First-principles data

compound; symmetry; system; functional; result
tetragonal LaCoSi3; I4mm; strontium substituting for lanthanum (SrLa), 1 out of 5; PBEsol+DMFT; "max. long-lived d moment (PM state) 0.044 Bohr magnetons; largest instantaneous d-shell moment m_inst 1.327 Bohr magnetons"
trigonal PdPt2F9; P321; -; PBEsol+DMFT; "max. long-lived d moment (PM state) 1.625 Bohr magnetons; largest instantaneous d-shell moment m_inst 1.800 Bohr magnetons; ratio of the quasiparticle effective mass to the band mass 1.995"